Calculated properties

## silicon (Si) (space group Fd-3m, #227), coherent twin boundary on (111)
r2SCAN meta-GGA results
excess volume per unit fault area, ΔV/A: 0.016 angstrom

## aluminum phosphide (AlP) (space group F-43m, #216), antiphase boundary on (112), after sliding sideways from the ideal structure, mean of two inequivalent boundaries
r2SCAN meta-GGA results
excess volume per unit fault area, ΔV/A: 0.082 angstrom

## zinc sulfide (ZnS) (space group F-43m, #216), coherent twin boundary on (111), a rotation twin
r2SCAN meta-GGA results
excess volume per unit fault area, ΔV/A: 0.009 angstrom
potential energy offset for electrons across the fault, cation-face side minus anion-face side: 0.011 eV

## indium nitride (InN) (space group P63mc, #186), inversion domain boundary of the type IDB* on (10-10), with 2×10²⁰ free holes per cm³
r2SCAN meta-GGA results
excess volume per unit fault area, ΔV/A: 0.059 angstrom

## gallium arsenide (GaAs) (space group F-43m, #216), antiphase boundary on (110), after sliding sideways from the ideal structure, with 2×10²⁰ free electrons per cm³
r2SCAN meta-GGA results
excess volume per unit fault area, ΔV/A: 0.056 angstrom

## Ta (space group Im-3m), coherent twin boundary on (112), after sliding sideways from the ideal structure, under 2% tensile biaxial strain in the plane
r2SCAN meta-GGA results
remark: rough
excess volume per unit fault area, ΔV/A: 0.04 angstrom

## palladium (Pd) (space group Fm-3m, #225), intrinsic stacking fault on (111), under 3% tensile strain along the plane's normal, counting the work against that constant stress
r2SCAN meta-GGA results
remark: rough
excess volume per unit fault area, ΔV/A: 0.05 angstrom

## zinc selenide (ZnSe) (space group F-43m, #216), inclusion of four hexagonally stacked layers on (111), both faces together
r2SCAN meta-GGA results
excess volume per unit fault area, ΔV/A: 0.047 angstrom
potential energy offset for electrons across the fault, cation-face side minus anion-face side: 0.025 eV

## gallium nitride (GaN) (space group P63mc, #186), I1 stacking fault on (0001), with 2×10²⁰ free holes per cm³
r2SCAN meta-GGA results
excess volume per unit fault area, ΔV/A: 0.006 angstrom

## AlSb (space group F-43m), antiphase boundary on (110), with 10×10²⁰ free electrons per cm³
r2SCAN meta-GGA results
excess volume per unit fault area, ΔV/A: 0.178 angstrom

## intrinsic stacking fault parallel to (111) in randomly alloyed cubic (zinc-blende) In0.25Ga0.75P, without segregation
r2SCAN meta-GGA results
out-of-plane expansion at the fault: 0.028 angstrom

## magnesium (Mg) (space group P63/mmc, #194), I1 stacking fault on (0001)
r2SCAN meta-GGA results
remark: rough
excess volume per unit fault area, ΔV/A: 0.01 angstrom

## trinickel silicide (Ni3Si) (space group Pm-3m, #221), antiphase boundary on (001), with a shift of 1/2[110]
r2SCAN meta-GGA results
remark: rough
excess volume per unit fault area, ΔV/A: 0.01 angstrom

## the intrinsic stacking fault on (111) in a random diamond-cubic Si0.167Ge0.833 alloy, without segregation
r2SCAN meta-GGA results
out-of-plane expansion at the fault: 0.037 angstrom

## beryllium telluride (BeTe) (space group F-43m, #216), antiphase boundary on (110)
r2SCAN meta-GGA results
excess volume per unit fault area, ΔV/A: 0.026 angstrom

## gallium phosphide (GaP) (space group F-43m, #216), coherent twin boundary on (111), a rotation twin, with 2×10²⁰ free holes per cm³
r2SCAN meta-GGA results
excess volume per unit fault area, ΔV/A: 0.02 angstrom